Computed values

PET-MAD-S 1.6 (machine-learned potential) gives tetragonal MgK2GeS4 in I-42m a V/N of 24 Å³/atom.
DD-RSH-CAM gives Al4CO4 in Cmc21 (+6.75% shear strain between [010] and [100]) a computed smallest direct gap of 6.504 eV and a 50th-percentile optical transition energy of 12.17 eV.
LDA predicts that YBrClI in P-1 (+0.5% uniaxial strain along [010]) has a hole conductivity effective mass (directional harmonic mean) of 3.330 m₀.
r²SCAN predicts that tetragonal InIr4Ca2Si3 in P-4m2 has a density of states within about 0.2 eV of the Fermi energy of 0.371 states/eV per atom, a Voigt–Reuss–Hill shear modulus of 50.60 GPa, a Hill-averaged Young's modulus of 137.0 GPa, an elastic constant C11 of 212.3 GPa, an elastic constant C12 of 125.1 GPa and an elastic constant C13 of 124.7 GPa.
r²SCAN gives Cu3BiSe4 in I-42m a density of states within about 0.2 eV of the Fermi energy of 0.594 states/eV per atom.
r²SCAN predicts that monoclinic Sn2Ga5 in C2/m has a V/N of 21 Å³/atom.
r²SCAN gives tetragonal Bi3Ag4Cd4Sb in I4mm a bulk modulus B_0 of 60 GPa.
LDA gives triclinic Cd3STe2 in P1 (remark: doubtful: the gap is so narrow that the bands may be crossed or inverted) a computed band gap of 0.1 eV.
MGGAC predicts that FeCo4Al5 in P4/mmm has a net magnetization of 0.1 μB/atom.
SevenNet-l3i5 (machine-learned potential) gives tetragonal ScCuBe2Te4 in I-42m a Voigt–Reuss–Hill shear modulus of 16.59 GPa, a Hill-averaged Young's modulus of 44.39 GPa, an elastic constant C11 of 56.46 GPa, an elastic constant C12 of 38.08 GPa, an elastic constant C13 of 38.53 GPa and an elastic constant C33 of 69.31 GPa.
GGA-PBEsol gives tetragonal Al2GaFe5 in P42/mmc a ρ of 7.462 g/cm3, an average nearest-neighbour interatomic distance of 2.439 Å, a cell parameter a of 5.635 Å and a length of lattice vector c of 5.648 Å.
GGA-PBEsol predicts that orthorhombic SnZn2PbSe4 in Pmmm has a density of states within about 0.2 eV of the Fermi energy of 0.219 states/eV per atom.
r²SCAN predicts that Ba3As2S8 in P-3m1 (-1.5% biaxial strain in the (0001) plane) has a cell parameter a of 6.680 Å, a length of lattice vector c of 8.871 Å, a ρ of 3.965 g/cm3, an average nearest-neighbour interatomic distance of 2.380 Å, a d_min(Ba–first shell) of 3.072 Å and a distance from Ba to its farthest first-shell neighbor of 3.666 Å.
HSE06 predicts that cubic InMoF6 in Fm-3m has a computed band gap of 3.0 eV.
PET-OMat-S (machine-learned potential) predicts that triclinic Pb2ZnMg3S4Se2 in P1 has a V/N of 27 Å³/atom.
EAM (force field) gives trigonal Cu8Ag in P-31m a Voigt–Reuss–Hill shear modulus of 20.94 GPa, a Hill-averaged Young's modulus of 59.26 GPa, a relative energy E_rel (reference: I4/mmm structure) of 14.06 meV per atom, a Poisson's ratio from the Hill-averaged bulk and shear moduli of 0.415, an isotropic aggregate V_P of 3.982 km/s and a S-wave velocity of the polycrystalline material of 1.521 km/s.
r²SCAN gives orthorhombic Zn2MoTi2Zr in Cmmm (under uniaxial strain of +3% in the [001] direction) a V/N of 17 Å³/atom.
LDA predicts that rhombohedral AlGaIn2P4 in R3m (biaxially strained by -1.6% in the (0001) plane) has a hole conductivity effective mass (directional harmonic mean) of 0.215 m₀.
WC gives Ti2CoMg in F-43m a net magnetization of 0.3 μB/atom.
HSE12s gives tetragonal Au3Ca4Sb in I4/mmm a density of states within about 0.2 eV of the Fermi energy of 0.426 states/eV per atom.
LAK predicts that triclinic ZrHfLi4Na4O8 in P-1 (remark: doubtful: it includes the strain energy of another functional's geometry) has a ΔH_f of -2.6 eV atom⁻¹.
r²SCAN gives tetragonal Al4NiPtRu2 in P4mm a bulk modulus B_0 of 202 GPa.
GGA-PBEsol predicts that orthorhombic Al3N2P in Cmc21 (constrained to the Ga3N2P lattice) has a computed smallest direct gap of 2.640 eV.
LDA predicts that trigonal SnGeSe3 in P-31m has a ΔH_f of -0.3 eV atom⁻¹.
mBEEF predicts that CoCu4In in F-43m (-0.8% biaxial strain in the (001) plane) (remark: doubtful: the cells may be in different spin or electronic states, so their differences needn't come from the stated change) has a density of states within about 0.2 eV of the Fermi energy of 1.012 states/eV per atom, a spin polarization near the Fermi level of -63.94 % and a largest atomic spin magnetic moment of 1.822 Bohr magnetons.
r²SCAN gives CoNi in P-3m1 a cell parameter a of 2.465 Å, a length of lattice vector c of 8.050 Å, a ρ of 9.223 g/cm3 and an average nearest-neighbour interatomic distance of 2.445 Å.
GGA-PBEsol gives hexagonal Hf2CSe in P63/mmc a V/N of 15 Å³/atom.
HSE06 gives monoclinic Hg2PdRb2Cl8 in C2/m a computed smallest direct gap of 3.527 eV and a hole conductivity effective mass (directional harmonic mean) of 3.388 m₀.
GGA-PBEsol gives tetragonal ScAgTe2 in I-42d an elastic constant C33 of 52.20 GPa, an elastic constant C44 of 6.11 GPa, a Poisson's ratio from the Hill-averaged bulk and shear moduli of 0.443, an isotropic aggregate V_P of 3.179 km/s, a S-wave velocity of the polycrystalline material of 1.018 km/s and a Debye temperature derived from elastic moduli of 107.9 K.
LDA gives hexagonal BeHgP in P63/mmc a V/N of 16 Å³/atom.
r²SCAN predicts that monoclinic ordered Hg0.5Zn0.5Se in Cm has a V/N of 26 Å³/atom.
HSE06 predicts that monoclinic La2SiO5 in C2/c (biaxially strained by +1.5% in the (001) plane) has a computed band gap of 5.6 eV. As measured, La2SiO5 (P21/c) has an optical gap of 4.94 eV (undoped, indirect-allowed Tauc plot, diffuse reflectance).